Simulation summary

Mg2CdZn2S5 [I-4m2], (100) surface, 3.9 Å film
functional: AM05
remark: doubtful: it includes the strain energy of another functional's geometry
specific surface energy: 0.47 J m⁻²